First-principles data

1. δ-ZnCl2(100) surface, reaction Zn(N2H4)* + 2 Cl* → Zn vacancy + ZnCl2(N2H4)(g) at a top Zn atom (originally bonded to 4 Cl), 1.82 nm² surface cell: rev-vdW-DF2//r²SCAN+rVV10 (remark: not checked against measurements) energy to desorb the etch product 2.11 eV
2. gaseous Si(SiH3)2, name: bis(silyl)silicon: CCSD(T)//ωB97X-D3(BJ) vertical ionisation energy (VIE) 8.69 eV, first adiabatic ionization energy 7.89 eV
3. amorphous oxide with a metal composition of In:Ga:Zn = 2:1:1, O atom (bonded to 3 Ga; 3.30 Å from the defect) at an O vacancy holding one H (charge -1; as H on metal; the missing O was bonded to 1 Ga and 2 Zn; nearest metals Zn at 1.6 Å, Ga at 1.6 Å, Zn at 2.2 Å, Zn at 2.6 Å and In at 3.3 Å): LAK on r²SCAN geometries (remark: such values missed their lab check; a learned potential made the glass; the structure isn't a minimum in HSE06; it may ionize in a larger cell; metals trap two of the electrons, and in HSE06 such forms are almost never as stable as charge +1) nuclear quadrupole coupling constant C_Q of ¹⁷O 4.01 MHz
4. amorphous gallium-zinc oxide (2:1 Ga:Zn), O atom (bonded to 2 Ga and 1 Zn; 2.66 Å from the defect) at an O vacancy (charge +2; the missing O was bonded to 3 Ga; nearest metals Ga at 2.4 Å, Ga at 2.5 Å, Ga at 2.6 Å, Ga at 2.8 Å and Zn at 3.0 Å): DFT (r2SCAN) (remark: such values missed their lab check; a learned potential made the glass; includes a lasting rearrangement of the glass; the sign means little, as η is near 1) nuclear quadrupole coupling constant C_Q of ¹⁷O -5.52 MHz, quadrupole asymmetry parameter η 1
5. gas-phase ion-pair formation e⁻ + Si(OMe) → Si⁻ + OCH3⁺ (rearranged) + e⁻: PBE0-D3(BJ)//ωB97X-D3(BJ) (remark: not checked against measurements) thermodynamic threshold energy at 0 K 10.30 eV
6. gas-phase TS for WF6 + SiH3NHSiH3 → W(N(SiH3)2)F5 + HF, singlet path; second reactant: a molecular model of an imide bridge; surface modeled: silicon nitride: ωB97X-D3(BJ) d(W–F) of the breaking bond 2.32 angstrom, MBO(W–F) for the breaking bond 0.35, d(H–N) of the breaking bond 1.46 angstrom, MBO(H–N) for the breaking bond 0.24, forming W–N bond length 2.06 angstrom, W–N Mayer bond order (forming bond) 0.88
7. the gas-phase dissociative ionization e⁻ + SiHClBr → SiClBr⁺ + H + 2 e⁻: CCSD(T)//ωB97X-D3(BJ) (remark: not checked against measurements) thermodynamic threshold energy at 0 K 11.43 eV
8. monoclinic ZrO2, chlorine–oxygen defect pair (Cl_O–O_i), energetically preferred configuration in each charge state: DFT (r2SCAN) (remark: not checked against measurements) algebraically smallest eigenvalue of P_ij, the elastic dipole tensor, in the -1 charge state with E_F at the valence-band edge (positive if the crystal expands) 3.3 eV, median eigenvalue of P_ij for q = -1 and E_F = E_v (positive = lattice expansion) 12.7 eV, highest elastic dipole principal value for the defect with charge -1, Fermi level at the top of the valence band (expansion positive) 19.7 eV
9. atomic Cl adsorbate on the Si termination of PtSi(011) (b < a < c): detailed balance with unit sticking on rev-vdW-DF2 (remark: this method missed its lab check on binding energies) log10 k_des (s⁻¹) at 200 °C -26.0, log10 k_des (s⁻¹) at 300 °C -19.0, log10 k_des (s⁻¹) at 400 °C -14.1
10. clean α-Al2O3(0001) surface with an adsorbed Rh_3 cluster, most stable structure located, not reacted with the substrate: DFT (PBEsol) (remark: the same calculation in r2SCAN+rVV10 missed its lab check; the flat form isn't level) energy gain per atom on clustering of isolated adatoms (positive if clustering is favorable) 1.25 eV, energy to remove one atom from the cluster as an isolated adatom 2.13 eV, per-atom energy with the bulk metal as zero 2.96 eV, average energy per atom needed to remove all atoms of the cluster from the surface to vacuum as free atoms 3.72 eV
11. thermal ALD of Mo3Si on Si-terminated Mo3Si(110) from MoCl5, then SiH3CH3, doses: 10 Pa for 2 s then 100 Pa for 10 s, with 5 s purges: a mean-field microkinetic model on optB88-vdW//rev-vdW-DF2 (worse than guessing on published processes) (remark: this model missed its lab check; saturation is unsure, as dense layers rebuild the surface; no growth of Mo3Si, with solid C favoured; that may be false, as this functional puts deposition too far uphill; not yet steady) net per-cycle Mo growth at 100 °C 0.0076 atoms/nm², net per-cycle Si growth at 100 °C 0.00 atoms/nm²
12. In–N oxidation by H2O2(aq) in InN modeled as the In(OH)2(H2O)-NH2 cluster, 3 extra explicit H2O, [etchant] = 1 M, multistep oxidation pathway: ωB97M-V/C-PCM//B3LYP-D4 (remark: this method missed its lab check; probably too high, as this functional overestimates saddles with a long O-O bond; the metal has fewer neighbors than in many solids, so may react far more easily than its film; the metal may hold too few waters; ωB97M-V's barriers on metals are below measured ones) Gibbs energy of activation at 25 °C taken as the largest increase from the reactants or any preceding minimum 146.5 kJ/mol, log10 of the pseudo-first-order Eyring rate constant per bond in s⁻¹ at 25 °C and 1 mol/L etchant -12.9
13. hydroxylated monoclinic HfO2(-111), with 2.3 terminal OH and 2.3 bridging OH per nm², surface O atom (bonded to H and Hf, and to Si of the adsorbate; 0.1 Å above the adsorbate-free surface's top heavy atom) beside intact adsorbed SiF4, coverage 0.76 per nm²: HSE06 ΔSCF on r²SCAN+rVV10 geometries (remark: its lab check passed, but had no case like this) O 1s XPS peak position on a binding-energy scale zeroed at the adsorbate-free surface's vacuum level and calibrated with one measured line 537.80 eV, O 1s chemical shift referenced to the substrate's own O 1s line 2.60 eV
14. BC adsorbed on the Ru (10-15) facet: rev-vdW-DF2 (remark: this method missed its lab check) reaction energy to form it from the gases BH3, CH4 and H2 -0.71 eV
15. CH3NH* → CH2NH* + H* on the Si/Ti-terminated C54-TiSi2(131) surface (lattice parameters a < b < c): r²SCAN+rVV10//rev-vdW-DF2 (remark: the same calculation in rev-vdW-DF2 missed its lab check; the barrier may be too low, as DFT didn't follow the whole path) reaction barrier measured from the adsorbed reactant 1.14 eV
16. post-reaction complex of the ligand exchange MoO2Br2 + AlH3 → MoH(O)2Br + AlH2Br in the gas phase, multiplicity: singlet: ωB97X-D3(BJ) entropy difference ΔS vs. free reactants (298 K, 1 bar) -148.2 J/(mol K), bond length d_O–Al of the additional bond between the two reacting species 1.81 angstrom, O-Al MBO (additional reactant–reactant bond) 0.74, Hirshfeld fragment charge (first reactant) 0.00 e
17. Cu (Fm-3m), As on Cu's site at the coherent twin boundary on (111): DFT (r2SCAN) QTAIM charge of As in the site adjacent to the fault plane -0.38 e, d_min(As–X) at the site nearest the fault plane, X = any neighboring atom 2.561 angstrom, Bader charge on As in the bulk-like region far from the fault -0.37 e, shortest interatomic distance to As at a site far from the fault 2.56 angstrom, relaxation volume far from the fault 5.1 Å³
18. BH on F-precovered Ir(211) (14.6 F/nm²), surface cell area 1.09 nm²: optB88-vdW//rev-vdW-DF2 (remark: the same calculation in rev-vdW-DF2 missed its lab check on clean surfaces; the layer rearranges into a higher form than its reference, and a lower one may exist; the layer has a lower arrangement that the search missed) formation energy (reference species: BH3(g), H2(g)) -1.24 eV, shift in adsorption energy vs. the clean surface (positive if weaker) 1.09 eV
19. Al(CH3)Cl* → Al(CH3)* + Cl* on Al/Rh-terminated RhAl(110): r²SCAN+rVV10//rev-vdW-DF2 (remark: the same calculation in rev-vdW-DF2 missed its lab check) reaction barrier measured from the adsorbed reactant 0.03 eV
20. (0001)-oriented β-Si3N4 covered by NH2 and NH species at respective areal densities of 6.0 and 6.0 per nm², etch step (*N)2(*NH)Si(CF3) + HF(g) → (*N)2SiF(CF3) + *NH2 (HF breaking the Si-N back bond (to *NH)), 1.50 nm² surface cell: r²SCAN+rVV10 ZPE correction to E_a (adsorbed state → TS) 0.06 eV, ZPE(TS) − ZPE(separated reactants) 0.11 eV, zero-point vibrational energy (ZPVE) correction to the pre-reaction adsorption energy 0.05 eV, ZPE correction to ΔE_rxn (product relative to separated reactants) 0.11 eV
21. a-SiO2 functionalized with OH at 4.1 groups/nm², intact adsorbed hexafluoroacetylacetone (enol), coverage 0.69 × 10¹⁴ cm⁻²: r²SCAN on r²SCAN+rVV10 geometries (remark: one small patch, and a learned potential made the glass; the surface is metastable, as it has a lower form) change in vacuum level on adsorption (after minus before) 0.11 eV
22. loss of one H atom from adsorbed AlHF to the W(110) surface, leaving AlF* and H*: RPBE//rev-vdW-DF2 (remark: this method puts whole depositions too far uphill) reaction energy with each species adsorbed separately -0.16 eV
23. the gas-phase dissociative ionization e⁻ + ReO2Cl2 → ReO2Cl + Cl⁺ + 2 e⁻: CCSD(T)//ωB97X-D3(BJ) (remark: not checked against measurements; some of this molecule's thresholds have a large triples correction) thermodynamic threshold energy at 0 K 15.98 eV
24. amorphous AlOF, reaction Al* + 3 F* + Si(CH3)3(OCH3)(g) → Al vacancy + AlF2(OCH3)(g) + SiF(CH3)3(g) at a top Al atom (originally bonded to 4 F and 2 O), 1.39 nm² supercell with the surface rebuilt: r²SCAN+rVV10 (remark: this method missed its lab check on which materials etch; one site of one small amorphous model) overall reaction energy per atom removed 5.52 eV
25. perovskite CaTiO3 supercell of 8 formula units with 1 Ti replaced by Ga and 1 H added interstitially, most favorable arrangement found, cell and ions relaxed, space group P1, referred to pseudo-cubic axes a ≤ b ≤ c: PBEsol on r²SCAN+rVV10 geometries (remark: this method missed its lab check) high-frequency dielectric constant along a 5.81, high-frequency relative permittivity ε_∞ in the b direction 5.85, optical permittivity ε_∞ along c 5.76
26. wurtzite-structure Ga0.75Sc0.25N with 50% of its cation sites occupied by Al, zero external stress, random alloy modelled by one Al24Sc12Ga12N48 SQS, no domain walls: DFT-LDA (remark: the same calculation in r2SCAN+rVV10 missed its lab check) d33 14.7 pm/V, d31 -5.6 pm/V, d15 -3.3 pm/V, effective piezoelectric coefficient d33,f of a clamped film along c 8.78 pm/V
27. clean Al-terminated CuAl(001) surface (C2/m), cut with its top layer 0.22 Å above the next (Al) layer, termination variant 1, primitive surface cell, cell with β = 125°: PBEsol + Boltzmann transport (remark: the same calculation in r2SCAN missed its lab check on pure metals; the bare face reconstructs in a wider cell) diffuse scattering fraction 1 - p (0 for specular scattering) 0.464, resistivity increase due to surface scattering times film thickness, per surface, for thick films, averaged over the direction of current flow 10.76 μΩ cm nm, (ρ_film − ρ_0)·t/2 for a thick film with two identical surfaces, j ∥ [010] 5.38 μΩ cm nm, (ρ_film − ρ_0)·t/2 for a thick film with two identical surfaces, j ∥ [100] 16.05 μΩ cm nm, complement of the specularity parameter, 1 - p, before structural relaxation (0 for specular scattering) 0.455, (ρ_film − ρ_0)·t/2 for a thick film with two identical, totally diffuse surfaces 23.19 μΩ cm nm
28. a free-standing (001) film of 5 cation layers cut from monoclinic (P21/c) Hf0.5Zr0.5O2, Hf and Zr in alternate planes, bare: r²SCAN+rVV10 (remark: not checked against measurements) mean cation–O bond length for 2-coordinate O on the lower-vacuum-level side 2.03 angstrom, average QTAIM atomic charge of O coordinated to 2 cations at the surface with the lower vacuum level -1.27 e, mean cation–O bond length for 3-coordinate O on the lower-vacuum-level side 2.06 angstrom, average QTAIM atomic charge of O coordinated to 3 cations at the surface with the lower vacuum level -1.28 e, mean cation–O bond length for 4-coordinate O on the lower-vacuum-level side 2.25 angstrom, average QTAIM atomic charge of O coordinated to 4 cations at the surface with the lower vacuum level -1.37 e
29. aqueous cleavage of the B-N bond of B(OH)2-NHBH2 (a cluster model of boron nitride) by F⁻, 3 additional explicit H₂O, etchant at 1 mol L⁻¹, associative reaction path: ωB97M-V/SMD//B3LYP-D4 (remark: this method missed its lab check) Gibbs free energy of the reactant complex relative to the separated reactants at 25 °C 24.7 kJ/mol, ΔG‡(TS1) vs. separated reactants (B–F formation, 25 °C) 50.5 kJ/mol, free energy of the adduct intermediate relative to the isolated reactants at 25 °C 27.3 kJ/mol, ΔG‡ of the second TS (B–N scission with H transfer, 25 °C) measured from the separated reactants 114.4 kJ/mol, relative Gibbs energy of the post-reaction complex (25 °C, separated reactants as zero) -9.7 kJ/mol
30. Si-Si bond scission by OH⁻(aq) in Si(OSiH3)2(SiH3)-SiH3 (a molecular model of Si under native oxide), 3 additional explicit H₂O, etchant at 1 mol L⁻¹, associative reaction path: PBE0-D3(BJ)/SMD//B3LYP-D4 (remark: this method missed its lab check; the change with temperature is unreliable; rough, as its top isn't a saddle) log10 of the pseudo-first-order Eyring rate constant per bond in s⁻¹ at 80 °C and 1 mol/L etchant 5.3
31. gaseous RuH2(CO)2, name: dicarbonyldihydridoruthenium: ωB97M-V//ωB97X-D3(BJ) (remark: not checked against measurements) vertical ionisation energy (VIE) 8.60 eV, adiabatic ionization energy (rearranged cation) 7.95 eV, EA (vertical) 0.79 eV, EA_ad 1.40 eV, anion vertical detachment energy 3.41 eV
32. gas-phase reaction NiI2 + SiH4 → NiHI + SiH3I: transition-state theory on ωB97M-V//PBE0-D3(BJ) (remark: not checked against measurements; the saddle lies below the separated products; oxidative addition wasn't searched) lg(k′/s⁻¹) at 200 °C and 100 Pa coreactant partial pressure, pseudo-first-order -3.5, lg(k′/s⁻¹) at 300 °C and 100 Pa coreactant partial pressure, pseudo-first-order -2.1, lg(k′/s⁻¹) at 400 °C and 100 Pa coreactant partial pressure, pseudo-first-order -1.1